First-principles data

Within HSE06 on r2SCAN geometries, an O atom (bonded to 3 In, 1 Ga and 1 Zn at 1.94 to 2.43 Å) in a-InGaZnO4 (defect-free, quenched sample 6) (remark: such values missed their lab check; a learned potential made the glass) is found to have a quadrupole coupling C_Q of ¹⁷O of 1.03 MHz.
the reaction AlH(Cp)* → AlH* + (Cp)* on Al/Ir-terminated IrAl(110) was studied in harmonic transition-state theory on RPBE//rev-vdW-DF2 (remark: only an estimate, as no saddle converged), where its log10 of the forward rate constant in s⁻¹ (200 °C) equals 5.9, its log10 of the forward rate constant in s⁻¹ (300 °C) equals 7.3, its log10 of the forward rate constant in s⁻¹ (400 °C) equals 8.2 and its log10 of the backward rate constant in s⁻¹ (300 °C, per site at unit coverages) equals 6.7.
Within rev-vdW-DF2//r2SCAN+rVV10, the reaction HBr(g) → Br(surface) + 1/2 H2(g) on initially clean Cu(110) after adsorption of 5.6 Br atoms per nm² (0.72 nm² cell) (remark: r2SCAN+rVV10 missed its lab check) is found to have a mean reaction energy (from zero up to this coverage) of -1.62 eV.
Within DD-r2SCAN, an Os(Si) center in α-quartz SiO2 (P3221, no. 154) (in its lowest form at each charge) (remark: the supercell may bias an open shell's anisotropy; not checked against measurements) is found to have a lowest principal value of the elastic dipole (positive if it expands the crystal) (charge +1, Fermi level at the valence band top) of -1.7 eV, a middle principal value of the elastic dipole (positive if it expands the crystal) (charge +1, Fermi level at the valence band top) of 0.6 eV and a highest principal value of the elastic dipole (positive if it expands the crystal) (charge +1, Fermi level at the valence band top) of 5.1 eV.
A C(i) center in 3C-SiC (3C polytype, charge 0, spin 1, about D2d symmetry, nucleus: Si with 4 C at 1.88 to 1.90 Å, 3.05 Å from the atom with the most spin, mean of 4 alike) was studied in r2SCAN on HSE06 geometries (remark: the isotropic part lacks core polarization), where its isotropic ²⁹Si hyperfine coupling a equals -4.29 MHz and its axial ²⁹Si hyperfine coupling b (A∥ = a + 2b) equals -0.40 MHz.
Within scalar-relativistic r2SCAN, a single gas-phase pair of neutral N and Ir atoms (lowest electronic state found, positive if the Ir end is positive) is found to have a dipole moment (0.5 Å apart) of 0.46 D, a dipole moment (0.6 Å apart) of -2.84 D, a dipole moment (0.7 Å apart) of -6.13 D, a dipole moment (0.8 Å apart) of -4.83 D, a dipole moment (0.9 Å apart) of -3.71 D and a dipole moment (1 Å apart) of -2.63 D.
Within rev-vdW-DF2, the band of the rock of SiH3 bonded to N (the lower in wavenumber of 2 such; one mode per cell) at the reacting site after the step N-H* + SiH3(NiPr2) → N-SiH3* + HNiPr2 on β-Si3N4(0001) covered with NH2 (6.0 nm⁻²) and NH (6.0 nm⁻²) (1.5 nm² cell) (remark: such values missed their lab check in r2SCAN+rVV10; the product may have lower forms) is found to have a harmonic wavenumber of 710 cm-1.
Within RPBE//r2SCAN+rVV10, the reaction SiH2Cl2(g) → SiH2Cl* + Cl* (dissociative adsorption; SiH2Cl goes to the Sn atom and Cl to the Si atom) at the two atoms of one dimer (bare Si and bare Sn) on otherwise H-covered Si(001)-2×1 (2.36 nm² cell) (remark: not checked against measurements) is found to have an adsorption energy before reaction (negative if bound) of 0.11 eV and a reaction energy (from the separated reactants to the product) of -1.06 eV.